Computed values

BaCa2Au2 [No. 36], neutral Ca-on-Ba antisite defect, calculated in a cell of 30 atoms; r²SCAN; DOS near E_F (about ±0.4 eV): 0.645 states/eV per atom
Fe2Pt3Ni3 [I4122], neutral Fe-on-Pt antisite (next to 4 Fe, 4 Ni and 4 Pt), 32-atom cell; HISS; DOS near E_F (about ±0.4 eV): 0.259 states/eV per atom; spin polarization P close to the Fermi level: -30.92 %; total spin moment per cell: 45.36 Bohr magnetons; maximum spin magnetic moment on a single atom: 3.586 Bohr magnetons
BaCu2Al3 [Cmcm], Au substituting for Cu, 1 in 8; AM05; DOS near E_F (about ±0.4 eV): 0.292 states/eV per atom
L12 trinickel silicide, substitutional Nb impurity at the Si site, 1 of 8 replaced; r²SCAN; DOS near E_F (about ±0.4 eV): 0.537 states/eV per atom